Calculated properties

With r²SCAN, we obtain for an O atom (neighbours Zn at 1.94 Å (which has 4 O), Zn at 1.95 Å (4 O), In at 2.03 Å (5 O); 2.83 Å from the defect) at an O vacancy holding one H (charge -1; as H on metal; the missing O was bonded to 1 In, 1 Ga and 1 Zn; nearest metals Zn at 1.6 Å, Ga at 2.0 Å, In at 2.5 Å, Ga at 3.2 Å and Zn at 3.7 Å) in low-density a-InGaZnO₄ (ρ = 4.75 g/cm³) (remark: not checked against measurements; a learned potential made the glass; metals trap two of the electrons, and in HSE06 such forms are almost never as stable as charge +1; without the cell's charged background, about 0.2 eV higher per unit of positive charge; with the core hole its sign may differ) an O 1s binding energy shift in the initial-state approximation, relative to the O mean in the pristine film of -0.76 eV and an initial-state ΔBE(O 1s) vs. the same atom without the defect of -1.09 eV.